Calculated properties

compound  space group  method  cell volume per atom [Å^3/atom]
SbGa3Se4S2  #8  HSE06  27.0